* AgZnSO4F (C2/c), on the lattice of NaZnSO4F: HSE06 lowest optical phonon at the zone centre (negative if imaginary) 22.57 cm⁻¹
* BiScO3 (R3c): r2SCAN lowest optical phonon at the zone centre (negative if imaginary) 75.65 cm⁻¹, mean lattice thermal conductivity at 300 K 3.422 W/(m K), lattice thermal conductivity across the c axis at 300 K 3.337 W/(m K), mean lattice thermal conductivity at 300 K with a single isotope of each element 3.422 W/(m K)
* Al₂B₃P₄Sb (R3m, no. 160): SOGGA lowest optical phonon at the zone centre (negative if imaginary) 68.47 cm⁻¹
* AlB2 (P6/mmm): LDA lowest optical phonon at the zone centre (negative if imaginary) 303.3 cm⁻¹